Computed values

Task: estimate the SevenNet-l3i5 (machine-learned potential) result for the (10-11) surface plane of Ag7Cu2 (space group P-3m1, trigonal) (film thickness 9.7 Å).
Answer: γ_surf 0.8 J/m^2

Q: What does r²SCAN+SOC give for the (010) surface of Ta5Sn (space group Cmmm) (13.7 Å film)?
A: The γ_surf is 3.1 J/m^2.

Task: estimate the HSE06 hybrid DFT result for the (11-20) surface plane of Bi2AsSe (space group R-3m, rhombohedral) (film thickness 10.2 Å) (remark: doubtful: it includes the strain energy of another functional's geometry).
Answer: γ_surf 0.2 J/m^2

Q: What does PET-MAD-S 1.6 (machine-learned potential) give for the (10-10) surface plane of HfIrIn (space group P-62m, hexagonal) (film thickness 22.1 Å)?
A: The γ_surf is 2.0 J/m^2.